Simulation summary

orthorhombic LuNi (Pnma, orthorhombic) / r²SCAN / EFG V$_{zz}$ (Lu) -11.5 ×10²¹ V/m² / EFG asymmetry parameter η at the Lu site 0.46 / abs(C$_{Q}$) for Lu 970 MHz / maximum lutetium nuclear quadrupole resonance (NQR) frequency 203 MHz / EFG V$_{zz}$ (Ni) 2.88 ×10²¹ V/m² / EFG asymmetry parameter η at the Ni site 0.72
triclinic Br$_{3}$HgNa (P-1, triclinic) / r2SCAN+rVV10 / calculated minimum vertical band gap in the presence of SOC 2.56 eV
tetragonal CoP$_{2}$RuSc (I-4m2, tetragonal) / r²SCAN / occupation n_3d per Sc atom 1.9 / centre of gravity of the occupied Sc 3d states with respect to the Fermi energy -2.78 eV / occupation n_3d per Co atom 8.0 / centre of gravity of the occupied Co 3d states with respect to the Fermi energy -2.30 eV / occupation n_4d per Ru atom 7.5 / centre of gravity of the occupied Ru 4d states with respect to the Fermi energy -3.66 eV
La2Ni4Ga3Al (P-4m2) / r²SCAN / interband part of Im ε(ω) at a photon energy of 3 eV 9.7 / interband part of Im ε(ω) at a photon energy of 5 eV 7.1
monoclinic AgCa$_{2}$O$_{6}$Pu (C2/m, monoclinic) / r²SCAN / net magnetic moment μ 0.0 μB/atom
hexagonal BiGa$_{5}$Sr$_{5}$ (P-6m2, hexagonal) / r²SCAN / N(E$_{F}$) 0.14 per eV per atom
Ta2MoIr (P4/mmm) / r²SCAN / avg. Bader charge (Ta) 1.12 e / avg. Bader charge (Mo) -0.37 e / avg. Bader charge (Ir) -1.87 e
ZrTiSnC (P-3m1) / r²SCAN / occupation n_5p per Sn atom 2.8 / centre of gravity of the occupied Sn 5p states with respect to the Fermi energy -3.23 eV / occupation n_2p per C atom 3.3 / centre of gravity of the occupied C 2p states with respect to the Fermi energy -3.50 eV